third transition state in the aqueous oxidation of the Si-P bond of Si(OH)3-PH2 (a cluster model of phosphorus-doped silicon) by HO2⁻, 3 further explicit waters, etchant at 1 mol/L, multistep oxidation; at this point: P-O forms and O-O breaks by ωB97M-V/SMD//B3LYP-D4 -> partial charge on the central Si from IAO population analysis 1.93 e, intrinsic atomic orbital (IAO) charge of the departing phosphorus -0.65 e
third intermediate in the aqueous cleavage of the Si-C bond of SiF3-C(SiH3)3 (a cluster model of SiC or SiCO) by HF2⁻, 3 further explicit waters, etchant at 1 mol/L, associative path; at this point: with the bond broken and a new group on the center by ωB97M-V/SMD//B3LYP-D4 -> partial charge on the central Si from IAO population analysis 2.10 e, intrinsic atomic orbital (IAO) charge of the departing carbon -1.55 e
second intermediate in the aqueous cleavage of the Si-Ge bond of Si(OH)2-Ge on an edge of a ten-atom cage cut from silicon and capped with H, as on a (100) face, with Si elsewhere (a cluster model of SiGe) by OH⁻, 3 further explicit waters, etchant at 1 mol/L, associative path; at this point: with the bond broken and a new group on the center by ωB97M-V/SMD//B3LYP-D4 -> partial charge on the central Si from IAO population analysis 1.59 e, intrinsic atomic orbital (IAO) charge of the departing germanium -0.50 e
fourth transition state for breaking the Si-Ge bond of SiF₃-Ge(GeH₃)₃ by OH⁻ in water, with SiF₃-Ge(GeH₃)₃ as a cluster model of SiGe, 3 further explicit waters, etchant at 1 mol/L, associative path; at this point: H transfer by ωB97M-V/SMD//B3LYP-D4 -> partial charge on the central Si from IAO population analysis 2.02 e, intrinsic atomic orbital (IAO) charge of the departing germanium -0.43 e
the third transition state in the aqueous cleavage of the Si-Ge bond of SiH2(GeH3)-GeH3 (a cluster model of SiGe) by OH⁻, 4 further explicit waters, etchant at 1 mol/L, associative path; at this point: H transfer by ωB97M-V/SMD//B3LYP-D4 -> partial charge on the central Si from IAO population analysis 0.89 e, intrinsic atomic orbital (IAO) charge of the departing germanium -0.10 e
fourth transition state in the aqueous cleavage of the Si-O bond of SiF-O at a corner of the prism Si6O9, on the edge between its two triangles, whose other corners bear H (a cluster model of SiO2) by H3PO4, 3 further explicit waters, etchant at 1 mol/L, associative path; at this point: Si-O breaks by ωB97M-V/SMD//B3LYP-D4 (remark: the vibrations don't confirm a saddle) -> partial charge on the central Si from IAO population analysis 1.94 e, intrinsic atomic orbital (IAO) charge of the departing oxygen -0.91 e
third intermediate in the aqueous cleavage of the Si-Si bond of SiF3-Si(SiH3)2GeH3 (a cluster model of SiGe) by F⁻, 3 further explicit waters, etchant at 1 mol/L, associative path; at this point: with the bond broken and a new group on the center by ωB97M-V/SMD//B3LYP-D4 -> partial charge on the central Si from IAO population analysis 2.08 e, intrinsic atomic orbital (IAO) charge of the departing silicon -0.47 e, WBI of the newly formed Si–O bond 0.58
third transition state in the aqueous cleavage of the Si-Si bond of SiF-Si at a corner of a ten-atom cage cut from silicon and capped with H, as on a (111) face (a cluster model of silicon) by acid hydrolysis with H3O⁺, 3 further explicit waters, etchant at 1 mol/L, associative path; at this point: 2 H transfers by ωB97M-V/SMD//B3LYP-D4 -> partial charge on the central Si from IAO population analysis 1.13 e, intrinsic atomic orbital (IAO) charge of the departing silicon -0.16 e